DFT results

PBEsol ΔSCF on r2SCAN+rVV10 geometries gives a Cl atom (no bond to the surface; accepting 2 H bonds from N) of reacted Cl2 (split into Cl (on Si) and Cl (with no bond to the surface)) on Si(100)-2×1 surface saturated with H–Si–Si–NH2 dimers, all oriented the same way within a row (surface coverage 0.85 nm⁻²) (remark: other products may be lower) a core-level Cl 2p3/2 binding energy (from the vacuum level of the adsorbate-free surface, calibrated to one measured line) of 201.08 eV. HSE06 on r2SCAN geometries predicts that a Ga atom (bonded to 4 O at 1.82 to 1.90 Å) in amorphous In-Ga-Zn-O (In:Ga:Zn = 2:1:2) (defect-free, melt-quenched sample 1) (remark: such values missed their lab check; a learned potential made the glass) has a quadrupole coupling C_Q of ⁷¹Ga of 18.4 MHz.